GaH2(C2H5) + SiH4 → GaH3 + SiH3CH2CH3 ligand-exchange transition state in the gas phase, singlet path | ωB97X-D3(BJ) | forming Si–C bond length: 2.28 angstrom | MBO of the forming Si–C bond: 0.53
the second transition state in the aqueous cleavage of the Si-C bond of Si(OH)3-CH3 (a cluster model of a low-k organosilicate) by HF, no further explicit waters, etchant at 1 mol/L, associative path; at this point: Si-C breaks and H transfer | B3LYP-D4/C-PCM | internuclear distance of the scissile Si–C bond to the leaving group: 2.173 angstrom | imag. freq. (abs. value): 1524 cm-1
the intermediate in the aqueous cleavage of the Si-C bond of Si(OH)3-CH3 (a cluster model of a low-k organosilicate) by HF2⁻, 2 further explicit waters, etchant at 1 mol/L, associative path; at this point: adduct | B3LYP-D4/C-PCM | internuclear distance of the scissile Si–C bond to the leaving group: 1.873 angstrom | silicon–fluorine distance in the new bond: 1.760 angstrom | ∠(new bond, bond to LG): 94 °
second transition state in the aqueous oxidation of the Si-C bond of Si(OH)F2-CH3 (a cluster model of a low-k organosilicate) by H2SO5, 3 further explicit waters, etchant at 1 mol/L, its parts already together, multistep oxidation; at this point: C-O forms, Si-C breaks, O-O breaks and 2 H transfers | B3LYP-D4/C-PCM | internuclear distance of the scissile Si–C bond to the leaving group: 2.004 angstrom | imag. freq. (abs. value): 560 cm-1